Simulation summary

At the r2SCAN level, Ru2Ge3 (Pbcn) shows a vib. free energy (50 K) of 36 meV per atom, a vib. free energy (100 K) of 33 meV per atom, a vib. free energy (200 K) of 17 meV per atom, a vib. free energy (298 K) of -9 meV per atom, a vib. free energy (600 K) of -131 meV per atom and a vib. free energy (1000 K) of -352 meV per atom.
At the r2SCAN level, Ta5N6 (P63/mcm) shows a vib. free energy (50 K) of 70 meV per atom, a vib. free energy (100 K) of 68 meV per atom, a vib. free energy (200 K) of 59 meV per atom, a vib. free energy (298 K) of 42 meV per atom, a vib. free energy (600 K) of -43 meV per atom and a vib. free energy (1000 K) of -211 meV per atom.
At the r2SCAN level, ZnP (P-1, triclinic) shows a vib. free energy (50 K) of 38 meV per atom, a vib. free energy (100 K) of 35 meV per atom, a vib. free energy (200 K) of 17 meV per atom, a vib. free energy (298 K) of -10 meV per atom, a vib. free energy (600 K) of -136 meV per atom and a vib. free energy (1000 K) of -361 meV per atom.
According to r2SCAN, Ca6NbO8 (Fm-3m, cubic) has a vib. free energy (50 K) of 56 meV per atom, a vib. free energy (100 K) of 55 meV per atom, a vib. free energy (200 K) of 47 meV per atom, a vib. free energy (298 K) of 31 meV per atom, a vib. free energy (600 K) of -58 meV per atom and a vib. free energy (1000 K) of -233 meV per atom.
At the r2SCAN+U level, perovskite YCrO3 shows a vib. free energy (50 K) of 69 meV per atom, a vib. free energy (100 K) of 68 meV per atom, a vib. free energy (200 K) of 61 meV per atom, a vib. free energy (298 K) of 47 meV per atom, a vib. free energy (600 K) of -32 meV per atom and a vib. free energy (1000 K) of -192 meV per atom.
According to r2SCAN+U, BiNi2FeO6 (R3, rhombohedral) has a vib. free energy (50 K) of 63 meV per atom, a vib. free energy (100 K) of 62 meV per atom, a vib. free energy (200 K) of 54 meV per atom, a vib. free energy (298 K) of 38 meV per atom, a vib. free energy (600 K) of -47 meV per atom and a vib. free energy (1000 K) of -215 meV per atom.
According to r2SCAN+rVV10, Ba3In2As4 (C2/m, monoclinic) has a vib. free energy (50 K) of 19 meV per atom, a vib. free energy (100 K) of 12 meV per atom, a vib. free energy (200 K) of -17 meV per atom, a vib. free energy (298 K) of -57 meV per atom, a vib. free energy (600 K) of -225 meV per atom and a vib. free energy (1000 K) of -508 meV per atom.
According to r2SCAN+rVV10, C5H4CoNO3P (P2_1/c, monoclinic) has a vib. free energy (50 K) of 173 meV per atom, a vib. free energy (100 K) of 172 meV per atom, a vib. free energy (200 K) of 166 meV per atom, a vib. free energy (298 K) of 155 meV per atom, a vib. free energy (600 K) of 102 meV per atom and a vib. free energy (1000 K) of -11 meV per atom.
According to r2SCAN, Hf2Pt2InBi (I-42d, tetragonal) has a vib. free energy (50 K) of 22 meV per atom, a vib. free energy (100 K) of 17 meV per atom, a vib. free energy (200 K) of -7 meV per atom, a vib. free energy (298 K) of -43 meV per atom, a vib. free energy (600 K) of -196 meV per atom and a vib. free energy (1000 K) of -460 meV per atom.
At the r2SCAN+rVV10 level, Cs2Nb3O5Cl7 (C2/c) shows a vib. free energy (50 K) of 44 meV per atom, a vib. free energy (100 K) of 39 meV per atom, a vib. free energy (200 K) of 21 meV per atom, a vib. free energy (298 K) of -8 meV per atom, a vib. free energy (600 K) of -134 meV per atom and a vib. free energy (1000 K) of -360 meV per atom.
According to r2SCAN, V2GeC (P6_3/mmc, hexagonal) has a vib. free energy (50 K) of 61 meV per atom, a vib. free energy (100 K) of 60 meV per atom, a vib. free energy (200 K) of 51 meV per atom, a vib. free energy (298 K) of 34 meV per atom, a vib. free energy (600 K) of -55 meV per atom and a vib. free energy (1000 K) of -229 meV per atom.
At the r2SCAN level, Hf2CP (P63/mmc) shows a vib. free energy (50 K) of 51 meV per atom, a vib. free energy (100 K) of 49 meV per atom, a vib. free energy (200 K) of 37 meV per atom, a vib. free energy (298 K) of 15 meV per atom, a vib. free energy (600 K) of -89 meV per atom and a vib. free energy (1000 K) of -284 meV per atom.
At the r2SCAN+U level, CaCoP2O7 (P-1, triclinic) shows a vib. free energy (50 K) of 90 meV per atom, a vib. free energy (100 K) of 89 meV per atom, a vib. free energy (200 K) of 81 meV per atom, a vib. free energy (298 K) of 67 meV per atom, a vib. free energy (600 K) of -8 meV per atom and a vib. free energy (1000 K) of -159 meV per atom.
At the r2SCAN level, Hf2Zn (I4/mmm, tetragonal) shows a vib. free energy (50 K) of 22 meV per atom, a vib. free energy (100 K) of 16 meV per atom, a vib. free energy (200 K) of -8 meV per atom, a vib. free energy (298 K) of -45 meV per atom, a vib. free energy (600 K) of -200 meV per atom and a vib. free energy (1000 K) of -466 meV per atom.
At the r2SCAN level, KNaNdNbO5 (P4/nmm) shows a vib. free energy (50 K) of 57 meV per atom, a vib. free energy (100 K) of 55 meV per atom, a vib. free energy (200 K) of 43 meV per atom, a vib. free energy (298 K) of 22 meV per atom, a vib. free energy (600 K) of -78 meV per atom and a vib. free energy (1000 K) of -267 meV per atom.
According to r2SCAN+rVV10, ordered CuAlTe1.5S0.5 (C2, monoclinic) has a vib. free energy (50 K) of 33 meV per atom, a vib. free energy (100 K) of 28 meV per atom, a vib. free energy (200 K) of 8 meV per atom, a vib. free energy (298 K) of -23 meV per atom, a vib. free energy (600 K) of -160 meV per atom and a vib. free energy (1000 K) of -401 meV per atom.
At the r2SCAN+U level, Ag2CuFeO4 (P2/m, monoclinic) shows a vib. free energy (50 K) of 57 meV per atom, a vib. free energy (100 K) of 55 meV per atom, a vib. free energy (200 K) of 44 meV per atom, a vib. free energy (298 K) of 24 meV per atom, a vib. free energy (600 K) of -73 meV per atom and a vib. free energy (1000 K) of -259 meV per atom.
At the r2SCAN+rVV10 level, AlSiSe (R-3m, rhombohedral) shows a vib. free energy (50 K) of 48 meV per atom, a vib. free energy (100 K) of 45 meV per atom, a vib. free energy (200 K) of 31 meV per atom, a vib. free energy (298 K) of 9 meV per atom, a vib. free energy (600 K) of -101 meV per atom and a vib. free energy (1000 K) of -303 meV per atom.
According to r2SCAN, CaCu2S2 (P-3m1, trigonal) has a vib. free energy (50 K) of 32 meV per atom, a vib. free energy (100 K) of 28 meV per atom, a vib. free energy (200 K) of 9 meV per atom, a vib. free energy (298 K) of -21 meV per atom, a vib. free energy (600 K) of -154 meV per atom and a vib. free energy (1000 K) of -391 meV per atom.
At the r2SCAN level, Ba(NO3)Cl (Pnma, orthorhombic) shows a vib. free energy (50 K) of 79 meV per atom, a vib. free energy (100 K) of 75 meV per atom, a vib. free energy (200 K) of 59 meV per atom, a vib. free energy (298 K) of 35 meV per atom, a vib. free energy (600 K) of -73 meV per atom and a vib. free energy (1000 K) of -269 meV per atom.
At the r2SCAN level, Ti3TaC4 (Pm-3m, cubic) shows a vib. free energy (50 K) of 80 meV per atom, a vib. free energy (100 K) of 79 meV per atom, a vib. free energy (200 K) of 73 meV per atom, a vib. free energy (298 K) of 62 meV per atom, a vib. free energy (600 K) of -7 meV per atom and a vib. free energy (1000 K) of -153 meV per atom.
At the r2SCAN+rVV10 level, BaMo3Te3 (P6_3/m, hexagonal) shows a vib. free energy (50 K) of 26 meV per atom, a vib. free energy (100 K) of 21 meV per atom, a vib. free energy (200 K) of -2 meV per atom, a vib. free energy (298 K) of -36 meV per atom, a vib. free energy (600 K) of -184 meV per atom and a vib. free energy (1000 K) of -440 meV per atom.
At the r2SCAN level, Ba2CuO4 (I4/mmm) shows a vib. free energy (50 K) of 46 meV per atom, a vib. free energy (100 K) of 43 meV per atom, a vib. free energy (200 K) of 30 meV per atom, a vib. free energy (298 K) of 8 meV per atom, a vib. free energy (600 K) of -101 meV per atom and a vib. free energy (1000 K) of -303 meV per atom.
According to r2SCAN+rVV10, BaZnCl4 (Pbcn, orthorhombic) has a vib. free energy (50 K) of 26 meV per atom, a vib. free energy (100 K) of 20 meV per atom, a vib. free energy (200 K) of -5 meV per atom, a vib. free energy (298 K) of -41 meV per atom, a vib. free energy (600 K) of -193 meV per atom and a vib. free energy (1000 K) of -456 meV per atom.
At the r2SCAN+rVV10 level, beta-FeSe (P4/nmm) shows a vib. free energy (50 K) of 31 meV per atom, a vib. free energy (100 K) of 27 meV per atom, a vib. free energy (200 K) of 8 meV per atom, a vib. free energy (298 K) of -23 meV per atom, a vib. free energy (600 K) of -158 meV per atom and a vib. free energy (1000 K) of -397 meV per atom.
According to r2SCAN+U, Ba3Cr2WO9 (P6_3/mmc, hexagonal) has a vib. free energy (50 K) of 61 meV per atom, a vib. free energy (100 K) of 60 meV per atom, a vib. free energy (200 K) of 49 meV per atom, a vib. free energy (298 K) of 31 meV per atom, a vib. free energy (600 K) of -62 meV per atom and a vib. free energy (1000 K) of -240 meV per atom.
According to r2SCAN, Ca2Ta2O7 (C2/m, monoclinic) has a vib. free energy (50 K) of 66 meV per atom, a vib. free energy (100 K) of 64 meV per atom, a vib. free energy (200 K) of 53 meV per atom, a vib. free energy (298 K) of 35 meV per atom, a vib. free energy (600 K) of -57 meV per atom and a vib. free energy (1000 K) of -235 meV per atom.
At the r2SCAN+U level, gadolinite-(Y) (Y2Be2FeSi2O10) shows a vib. free energy (50 K) of 89 meV per atom, a vib. free energy (100 K) of 89 meV per atom, a vib. free energy (200 K) of 83 meV per atom, a vib. free energy (298 K) of 71 meV per atom, a vib. free energy (600 K) of 4 meV per atom and a vib. free energy (1000 K) of -137 meV per atom.
According to r2SCAN, CaSnS3 (R-3, rhombohedral) has a vib. free energy (50 K) of 36 meV per atom, a vib. free energy (100 K) of 33 meV per atom, a vib. free energy (200 K) of 17 meV per atom, a vib. free energy (298 K) of -9 meV per atom, a vib. free energy (600 K) of -132 meV per atom and a vib. free energy (1000 K) of -355 meV per atom.
According to r2SCAN, AgCO2 (P2_1/c, monoclinic) has a vib. free energy (50 K) of 94 meV per atom, a vib. free energy (100 K) of 90 meV per atom, a vib. free energy (200 K) of 76 meV per atom, a vib. free energy (298 K) of 54 meV per atom, a vib. free energy (600 K) of -43 meV per atom and a vib. free energy (1000 K) of -223 meV per atom.
According to r2SCAN, Mg2GaSbN4 (Pmn2_1, orthorhombic) has a vib. free energy (50 K) of 76 meV per atom, a vib. free energy (100 K) of 75 meV per atom, a vib. free energy (200 K) of 69 meV per atom, a vib. free energy (298 K) of 56 meV per atom, a vib. free energy (600 K) of -18 meV per atom and a vib. free energy (1000 K) of -170 meV per atom.
At the r2SCAN+U level, ZnScMo3O8 (Cc, monoclinic) shows a vib. free energy (50 K) of 67 meV per atom, a vib. free energy (100 K) of 66 meV per atom, a vib. free energy (200 K) of 58 meV per atom, a vib. free energy (298 K) of 42 meV per atom, a vib. free energy (600 K) of -41 meV per atom and a vib. free energy (1000 K) of -206 meV per atom.